Simulation summary

Within PET-OMat-S (machine-learned potential), ScGaAlN3 (11-20) (space group P3m1) (film thickness 9.2 Å) is found to have a γ_surf of 2.0 J m⁻².

The (010) surface of LiC (space group Immm) (7.2 Å film) was studied in PBEsol+D3 (remark: doubtful: it includes the strain energy of another functional's geometry), where its γ_surf equals 1.2 J m⁻².

Ni3Al4 (001) (space group C2/m) (film thickness 13.6 Å) was studied in GGA-PBEsol, where its γ_surf equals 1.6 J m⁻².

The (11-20) surface of GaAlN2 (space group P3m1) (6.3 Å film) was studied in GGA-PBEsol (remark: doubtful: it includes the strain energy of another functional's geometry), where its γ_surf equals 2.1 J m⁻².

BaCo2As2 (101) (space group I4/mmm) (film thickness 7.4 Å) was studied in PW91 (remark: doubtful: it includes the strain energy of another functional's geometry), where its γ_surf equals 1.0 J m⁻².

Mn2IrAu (110) (space group P4/mmm) (film thickness 7.9 Å) was studied in GGA-PBE (remark: not the ground state; doubtful: it includes the strain energy of another functional's geometry), where its γ_surf equals 1.9 J m⁻².

RhCuF8 (100) (space group Imm2) (film thickness 6.2 Å) was studied in DFT-LDA, where its γ_surf equals 1.0 J m⁻².

ordered In0.8Al0.2P0.8As0.2 (11-20) (space group R3m) (film thickness 4.1 Å) was studied in PET-OMAD-S (machine-learned potential), where its γ_surf equals 0.6 J m⁻².

Within GGA-PBEsol, CuGaS2 (11-20) (space group P3m1) (film thickness 5.6 Å) is found to have a γ_surf of 0.4 J m⁻².

Within MEAM (force field), PtNi2 (001) (space group Immm) (film thickness 11.6 Å) is found to have a γ_surf of 1.7 J m⁻².

Within DFT-LDA, CrB4 (110) (space group Immm) (film thickness 7.2 Å) (remark: doubtful) is found to have a γ_surf of 2.8 J m⁻².

Within r²SCAN, NiTeSe (11-20) (space group P3m1) (film thickness 9.3 Å) is found to have a γ_surf of 0.6 J m⁻².

Ge3SSeTe (010) (space group Cm) (film thickness 4.0 Å) was studied in PET-OMAD-S (machine-learned potential), where its γ_surf equals 0.3 J m⁻².

rock-salt MgO (110) (film thickness 22.3 Å) was studied in GGA-PBE (remark: doubtful: it includes the strain energy of another functional's geometry), where its γ_surf equals 2.2 J m⁻². Experiment gives MgO (Fm-3m) a mean surface energy of 1 J/m² (298 K, in vacuum or inert gas).

ε-FeSi (001) (film thickness 11.1 Å) was studied in WC (remark: doubtful: it includes the strain energy of another functional's geometry), where its γ_surf equals 2.6 J m⁻².

Within GGA-PBE, CoNi2Si6 (100) (space group I4/mmm) (film thickness 3.8 Å) is found to have a γ_surf of 1.4 J m⁻².

Within r²SCAN, the (001) surface of PdSn4 (space group Ccce) (13.1 Å film) (remark: doubtful: it includes the strain energy of another functional's geometry) is found to have a γ_surf of 0.6 J m⁻².

Within rVV10, Li2HfO3 (100) (space group C2/m) (film thickness 18.7 Å) (remark: doubtful: it includes the strain energy of another functional's geometry) is found to have a γ_surf of 0.8 J m⁻².

Within r²SCAN, β-NiAl (110) (film thickness 4.0 Å) is found to have a γ_surf of 1.8 J m⁻².

Within PET-MAD-S 1.6 (machine-learned potential), defect stannite ZnGa2S4 (101) (film thickness 4.6 Å) is found to have a γ_surf of 0.6 J m⁻².

TiSnO4 (010) (space group Cmmm) (film thickness 13.4 Å) was studied in DFT-LDA, where its γ_surf equals 1.0 J m⁻².

Within GGA-PBE, MnPtAs (110) (space group F-43m) (film thickness 8.4 Å) (remark: doubtful: it includes the strain energy of another functional's geometry) is found to have a γ_surf of 1.0 J m⁻².

Within GGA-PBEsol, CrF2 (010) (space group P2_1/c) (film thickness 4.6 Å) is found to have a γ_surf of 0.9 J m⁻².

Within PW91, cementite-type Pd3P (010) (film thickness 11.1 Å) (remark: doubtful: it includes the strain energy of another functional's geometry) is found to have a γ_surf of 1.1 J m⁻².

ordered Zr0.5Hf0.5Se2 (100) (space group I-4m2) (film thickness 7.9 Å) was studied in PET-OMAD-S (machine-learned potential), where its γ_surf equals 0.5 J m⁻².

CaF2 (111) (space group Fm-3m) (film thickness 6.4 Å) was studied in WC (remark: doubtful: it includes the strain energy of another functional's geometry), where its γ_surf equals 0.4 J m⁻². Measurements on the (111) surface of CaF2 (Fm-3m) find a surface energy of 0.45 J/m² (single crystal, (111) face, low temperature, cleavage).

Within SCAN, the (001) surface of B-Ta2O5 (space group C2/c) (5.4 Å film) (remark: doubtful: it includes the strain energy of another functional's geometry) is found to have a γ_surf of 1.7 J m⁻².

Within PET-OMat-S (machine-learned potential), the (100) surface of VCoNiSi6 (space group I4mm) (5.4 Å film) (remark: doubtful: the cell's symmetry or starting geometry may have kept it from a lower structure) is found to have a γ_surf of 1.5 J m⁻².

Within GGA-PBE, PdBiSb (001) (space group P-1) (film thickness 12.6 Å) is found to have a γ_surf of 0.3 J m⁻².

Within GGA-PBEsol, Au3Ag (010) (space group C2/m) (film thickness 7.2 Å) is found to have a γ_surf of 1.2 J m⁻².

Within r²SCAN, the (110) surface of cubic Mn3Ga (space group Fm-3m) (4.0 Å film) (remark: not the ground state; doubtful: it includes the strain energy of another functional's geometry) is found to have a γ_surf of 1.3 J m⁻².

Within optB86b-vdW, WHfO4 (010) (space group Pmmm) (film thickness 10.3 Å) (remark: doubtful: it includes the strain energy of another functional's geometry) is found to have a γ_surf of 1.4 J m⁻².